HSE06 predicts that nickel copper telluride (NiCuTe) in F-43m, no. 216 (-3% biaxial strain in the (001) plane) has a N(E) within ~0.2 eV of E$_{F}$ of 0.379 states/eV per atom, a Fermi velocity averaged over the Fermi surface of 7.703 10⁵ m/s, an E$_{strained}$ − E$_{unstrained}$ of 6.706 meV/atom and a half-trace of the in-plane stress tensor (compression negative) of -2.389 GPa.
HSE06+D3(BJ) gives tantalum sulfide (Ta$_{3}$S$_{2}$) in I4/mmm, no. 139 (on the lattice of V3S2) (remark: doubtful: this method may have relaxed the cell to another structure than the given one) a N(E) within ~0.2 eV of E$_{F}$ of 0.309 states/eV per atom.
AM05 gives intermetallic Ba$_{2}$Sr$_{2}$Ag in P4/mmm, no. 123 (on the lattice of Ba2Sr2Cu) a N(E) within ~0.2 eV of E$_{F}$ of 0.961 states/eV per atom.
PBEsol gives tin lead silicide (Sn$_{2}$PbSi) in R3m, no. 160 a N(E) within ~0.2 eV of E$_{F}$ of 0.166 states/eV per atom, a modulus of rigidity (Hill average) of 18.80 GPa, a polycrystalline Young's modulus (Hill) of 49.48 GPa, a single-crystal elastic constant C11 of 71.61 GPa, a single-crystal elastic constant C12 of 29.65 GPa and a single-crystal elastic constant C13 of 30.98 GPa.
r2SCAN predicts that ordered InAs$_{0.5}$Sb$_{0.5}$ in P4/nmm, no. 129 has a N(E) within ~0.2 eV of E$_{F}$ of 0.370 states/eV per atom.
PBEsol predicts that VRh in Pm-3m has a N(E) within ~0.2 eV of E$_{F}$ of 1.545 states/eV per atom, a Fermi velocity averaged over the Fermi surface of 3.002 10⁵ m/s, a spin polarization near E$_{F}$ of 48.20 % and a maximum local spin moment of 1.189 μB.
r2SCAN-L predicts that calcium lanthanum gold arsenide (CaLaAu$_{2}$As$_{2}$) in P-3m1, no. 164 has a N(E) within ~0.2 eV of E$_{F}$ of 0.418 states/eV per atom.
HSE06 gives intermetallic Sc$_{2}$CuSn in P4/mmm, no. 123 a N(E) within ~0.2 eV of E$_{F}$ of 0.454 states/eV per atom and a Fermi velocity averaged over the Fermi surface of 4.460 10⁵ m/s.
HLE17 predicts that intermetallic ZrNiCuAl in F-43m, no. 216 has a N(E) within ~0.2 eV of E$_{F}$ of 0.390 states/eV per atom and a Fermi velocity averaged over the Fermi surface of 3.766 10⁵ m/s.
PBEsol predicts that potassium yttrium ruthenium oxide (K$_{2}$YRuO$_{6}$) in Fm-3m, no. 225 has a N(E) within ~0.2 eV of E$_{F}$ of 0.400 states/eV per atom, a modulus of rigidity (Hill average) of 69.52 GPa, a polycrystalline Young's modulus (Hill) of 176.9 GPa, a single-crystal elastic constant C11 of 287.1 GPa, a single-crystal elastic constant C12 of 50.80 GPa and a single-crystal elastic constant C44 of 48.01 GPa.
LDA predicts that mercury phosphide (HgP$_{2}$) in P6$_{3}$/mmc, no. 194 (at 8 GPa) (remark: doubtful: it relaxed to a cell whose proportions differ from the given one's by over 8%) has a N(E) within ~0.2 eV of E$_{F}$ of 0.232 states/eV per atom.
MS2 predicts that CdSn2Se2Te in P3m1 (-1.5% biaxial strain in the (0001) plane) has a N(E) within ~0.2 eV of E$_{F}$ of 0.050 states/eV per atom.
WC predicts that lanthanum platinum gallium germanide (LaPt$_{2}$GaGe) in I4mm, no. 107 has a N(E) within ~0.2 eV of E$_{F}$ of 0.729 states/eV per atom.
r2SCAN+rVV10 gives platinum nickel silicide (PtNiSi) in P4$_{2}$/mmc, no. 131 a N(E) within ~0.2 eV of E$_{F}$ of 0.342 states/eV per atom, an intraband plasma frequency ω$_{p}$ (isotropic average) of 6.104 eV, a basal-plane Drude plasma energy ħω_p of 5.270 eV, an intraband plasma energy for polarisation parallel to the c axis of 7.498 eV, a ρ$_{0λ}$ averaged over transport directions of 11.07 10⁻¹⁶ Ω m² and a basal-plane ρλ of 16.50 10⁻¹⁶ Ω m².
r2SCAN+D3(BJ)-ATM predicts that O2 Sb2 Te1 in I4/mmm, no. 139 has a N(E) within ~0.2 eV of E$_{F}$ of 0.078 states/eV per atom.
PBEsol predicts that strontium lanthanum gold phosphide (SrLaAu$_{2}$P$_{2}$) in P-3m1, no. 164 has a N(E) within ~0.2 eV of E$_{F}$ of 0.371 states/eV per atom, a modulus of rigidity (Hill average) of 45.25 GPa, a polycrystalline Young's modulus (Hill) of 115.5 GPa, a single-crystal elastic constant C11 of 178.7 GPa, a single-crystal elastic constant C12 of 73.83 GPa and a single-crystal elastic constant C13 of 47.56 GPa.